Simulation summary

r2SCAN+rVV10 run on low-cristobalite SiO₂(101) (single-silanol coverage: 4.9 nm⁻²), band of the Si-O stretch of OH bonded to Hf and Si (mixed with the torsion of OH bonded to Si; 2 modes per cell) at the reacting site after the step O-HfCl3* + H2O → O-HfCl2(OH)* + HCl (earlier: HfCl4 binds at O-H and loses Cl as HCl), cell covering 1.6 square nanometres (remark: not checked against measurements; the product may have lower forms) finished: surface-normal component of the infrared intensity per cell = 43 km/mol